{"compound": "trigonal Pd4Cu3Al2 intermetallic", "space_group": "P-3m1, #164", "system": "(10-10)-oriented surface, 10.9 Å thick film", "method": "DFT-PBEsol", "theoretical band gap [eV]": 0.0}
{"compound": "Pb5SSe2Te2", "space_group": "C2/m", "method": "WC", "remark": "doubtful", "hole mass (harmonic mean over directions) [m_e]": 0.129}
{"compound": "orthorhombic Ba2Pd4SbBi3", "space_group": "C222, #21", "system": "germanium at the bismuth position (4-fold site), 1 out of 9", "method": "DFT-r2SCAN", "density of states within about 0.4 eV of the Fermi level [states/eV per atom]": 0.496}
{"compound": "ScInGa2N4", "space_group": "C2/m", "method": "DFT-HSE06", "theoretical widest gap near the Fermi level [eV]": 2.680, "theoretical gap between filled and empty levels [eV]": 2.680}
{"compound": "rhombohedral Ti4Mo3 intermetallic", "space_group": "R-3m, #166", "system": "(10-11)-oriented surface, 11.3 Å thick film", "method": "r2SCAN+SOC", "work function [eV]": 3.2}
{"compound": "rhombohedral palladium gold antimonide (Pd3AuSb8)", "space_group": "R-3, #148", "system": "(0001)-oriented surface, 11.3 Å thick film", "method": "DFT-HSE06", "remark": "doubtful: it includes the strain energy of another functional's geometry", "surface energy [J/m2]": 0.9}
{"compound": "Pt2Pd7", "space_group": "P-31m", "method": "DFT-r2SCAN", "lattice constant a [Å]": 4.788, "lattice constant c [Å]": 6.788, "density [g/cm³]": 13.99, "mean distance to the nearest neighbour [Å]": 2.759, "shortest distance between two atoms [Å]": 2.757}
{"compound": "trigonal YScCu2Ga2 intermetallic", "space_group": "P-3m1, #164", "system": "tantalum at the scandium position, 1 out of 6", "method": "DFT-PBEsol", "substitution energy [eV]": 1.3}
{"compound": "tetragonal Cs2MoOBr5", "space_group": "I4mm, #107", "system": "sulfur at the oxygen position, 1 out of 4", "method": "r2SCAN+rVV10", "substitution energy [eV]": 2.2}
{"compound": "cubic IrCo7 intermetallic", "space_group": "Fm-3m, #225", "method": "PBEsol+DMFT", "largest lasting moment of a d shell in the paramagnet [μB]": 0.974, "largest instantaneous moment of a d shell [μB]": 1.682}
{"compound": "Y4PdAg2Ga", "space_group": "R-3m", "system": "(10-10) surface, 4.3 Å film", "method": "r2SCAN+D3(BJ)+SOC", "work function [eV]": 3.1}
{"compound": "AgCr4AlS8", "space_group": "F-43m", "system": "neutral Cr vacancy, 28-atom cell, from the pure elements", "method": "PET-OMat-S (machine-learned potential)", "remark": "not the ground state", "formation energy [eV]": 3.5}